Calculated properties

amorphous Ti50Zr32Hf18 oxide
functional: r2SCAN+rVV10
remark: a learned potential made the glass
ρ: 5.442 g/cc
elastic modulus: 127 GPa
⟨CN_cation⟩: 6.12
mean bond length: 2.040 angstrom
ΔEf: -3.49 eV per atom

amorphous Fe70Co6B24
functional: r2SCAN meta-GGA
remark: a learned potential made the glass
ρ: 7.339 g/cc
average CN: 12.1
mean bond length: 2.445 angstrom
ΔEf: -0.00116 eV per atom

amorphous 46HfO2·32BaO·22ZrO2
functional: r2SCAN+rVV10
remark: a learned potential made the glass
ρ: 6.964 g/cc
elastic modulus: 88.5 GPa
⟨CN_cation⟩: 6.53
mean bond length: 2.352 angstrom
ΔEf: -3.59 eV per atom

amorphous Ge37As20Se43
functional: a learned potential
ρ: 4.555 g/cc
number density n: 36.18 atoms/nm³
mean coordination number (MCN): 2.965

amorphous Y52Sc39Ta9 oxide
functional: r2SCAN+rVV10
remark: a learned potential made the glass
ρ: 5.074 g/cc
elastic modulus: 123 GPa
⟨CN_cation⟩: 6.11
mean bond length: 2.202 angstrom
ΔEf: -3.74 eV per atom

amorphous 55Al2O3·20.2TiO2·15.5ZrO2·9.3SiO2
functional: r2SCAN+rVV10
remark: a learned potential made the glass
ρ: 3.527 g/cc
elastic modulus: 146 GPa
⟨CN_cation⟩: 4.90
mean bond length: 1.867 angstrom
ΔEf: -3.26 eV per atom

amorphous Co57Fe12B22P9
functional: r2SCAN meta-GGA
remark: a learned potential made the glass
ρ: 7.739 g/cc
average CN: 11.7
mean bond length: 2.388 angstrom
ΔEf: -0.0762 eV per atom

amorphous Ge24Si12Se64
functional: a learned potential
ρ: 3.780 g/cc
number density n: 31.91 atoms/nm³
mean coordination number (MCN): 2.708

amorphous 75.4In2O3·15.8SiO2·8.8ZnO
functional: r2SCAN+rVV10
remark: a learned potential made the glass
ρ: 6.498 g/cc
elastic modulus: 106 GPa
⟨CN_cation⟩: 5.46
mean bond length: 2.122 angstrom
ΔEf: -1.90 eV per atom

amorphous 85.2In2O3·14.8SiO2
functional: r2SCAN+rVV10
remark: a learned potential made the glass
ρ: 6.532 g/cc
elastic modulus: 108 GPa
⟨CN_cation⟩: 5.50
mean bond length: 2.130 angstrom
ΔEf: -1.89 eV per atom

amorphous Mg50Si50 oxynitride with 6% N
functional: a learned potential
ρ: 2.656 g/cc
number density n: 79.65 atoms/nm³
⟨CN_cation⟩: 4.373

amorphous 54GeO2·46TiO2
functional: r2SCAN+rVV10
remark: a learned potential made the glass
ρ: 3.833 g/cc
elastic modulus: 71.4 GPa
⟨CN_cation⟩: 4.64
mean bond length: 1.829 angstrom
ΔEf: -2.42 eV per atom

amorphous Si46Sr27Zr20Al7 oxide
functional: r2SCAN+rVV10
remark: a learned potential made the glass
ρ: 3.626 g/cc
elastic modulus: 77.9 GPa
⟨CN_cation⟩: 5.18
mean bond length: 2.103 angstrom
ΔEf: -3.26 eV per atom

amorphous 76HfO2·24SrO
functional: r2SCAN+rVV10
remark: a learned potential made the glass
ρ: 8.196 g/cc
elastic modulus: 117 GPa
⟨CN_cation⟩: 6.47
mean bond length: 2.230 angstrom
ΔEf: -3.66 eV per atom

amorphous Fe47Co25Zr18Hf10
functional: r2SCAN meta-GGA
remark: a learned potential made the glass
ρ: 8.661 g/cc
average CN: 12.4
mean bond length: 2.739 angstrom
ΔEf: -0.0184 eV per atom

amorphous 60Ta2O5·40BaO
functional: r2SCAN+rVV10
remark: a learned potential made the glass
ρ: 7.018 g/cc
elastic modulus: 65.7 GPa
⟨CN_cation⟩: 6.23
mean bond length: 2.238 angstrom
ΔEf: -3.15 eV per atom